crystal & case & theory & remark & result \\
\hline
sublimation 1/2 Al2(C8H15N2)2(Et)4(s) → AlC12H25N2(g) (C8H15N2 has SMILES CCC(C)N=C1CCC[N-]1) & 2 formula units per primitive cell of the P21/c molecular crystal & PBE0-D4//rev-vdW-DF2 & the same calculation in rev-vdW-DF2 missed its lab check on differences between like compounds & sublimation energy excluding zero-point and thermal contributions 125.9 kJ mol⁻¹; approximate solid-to-gas enthalpy change at 298 K (static energy change − 2RT) 121.0 kJ mol⁻¹ \\
1.56 at.% Bi-substituted Si (Fd-3m, impurity density 7.7×10²⁰ cm⁻³) & neutral dopants in a periodic supercell, undoped r2SCAN lattice parameters, without SOC & HSE06 on r2SCAN geometries & not checked against measurements & impurity potential seen by electrons 0.04 eV from E$_{C}$ at a crystal momentum transfer of 0.58 Å⁻¹ (rms matrix element × V$_{cell}$) 42 eV Å³ \\
amorphous HfO2 with 6.7 OH per nm² & inhibitor layer of hexanethiol (bound by HexSH + OH* → C6H13S* + H2O), 1.19 nm² cell & HSE06-D3(BJ)//r2SCAN+rVV10 & r2SCAN+rVV10 missed its lab check on layers' densities and losses; one patch of a glass that a learned potential made; the full layer is unfavourable at 200 °C and 100 Pa & saturation uptake per unit area, until sites run out or further molecules gain over 0.8 eV less than the first 4.2 molecules per nm² \\
the gas-phase reaction Hf(N(CH3)2)3Cp → HfH(N(CH3)2)2Cp + CH3NCH2 & - & ωB97M-V//PBE0-D3(BJ) & this method missed its lab check on main-group barriers & transition-state enthalpy relative to reactants at 298 K, one step 184.9 kJ mol⁻¹ \\
gas-phase dissociative ionization e⁻ + Ti(NH2)2(NMe2) → Ti(NH2)(NMe2)⁺ + NH2 + 2 e⁻ & - & PBE0-D3(BJ)//ωB97X-D3(BJ) & not checked against measurements & reaction threshold energy from thermochemistry at 0 K 9.99 eV \\
W(110) (clean surface) & reaction Hhfac → hfac* + H* (by O-H scission; Hhfac = hexafluoroacetylacetone (enol)), A = 1.13 nm², P = 10 Pa & transition-state theory on r2SCAN+rVV10 & this method missed its lab check on sticking probabilities & common logarithm of the net per-site reaction rate in s⁻¹ at 150 °C, competition from other reactions ignored 4.1; common logarithm of the net per-site reaction rate in s⁻¹ at 250 °C, competition from other reactions ignored 4.2; common logarithm of the net per-site reaction rate in s⁻¹ at 350 °C, competition from other reactions ignored 4.2; common logarithm of the net per-site reaction rate in s⁻¹ at 450 °C, competition from other reactions ignored 4.1 \\
amorphous In-Ga-Zn oxide (In:Ga:Zn = 1:3:6) & O atom (neighbours Ga at 1.79 Å (which has 3 O), Zn at 1.91 Å (4 O), Zn at 1.94 Å (4 O); 3.23 Å from the defect) at an O vacancy (charge +1; the missing O was bonded to 1 Ga and 2 Zn; nearest metals Ga at 1.6 Å, Zn at 1.7 Å, Zn at 2.6 Å, Ga at 3.0 Å and Zn at 3.7 Å) & LAK on r2SCAN geometries & not checked against measurements; a learned potential made the glass; this form is never the stable one in HSE06 & ¹⁷O Fermi contact term -23.2 MHz; principal ¹⁷O hyperfine coupling constant of smallest magnitude -10.3 MHz; oxygen-17 principal hyperfine parameter A of intermediate magnitude -11.0 MHz; principal ¹⁷O hyperfine coupling constant of largest magnitude -48.4 MHz \\
the gas-phase dissociative electron attachment e⁻ + ZnClBr → ZnCl⁻ + Br & - & ωB97M-V//ωB97X-D3(BJ) & not checked against measurements & reaction threshold energy from thermochemistry at 0 K 1.65 eV \\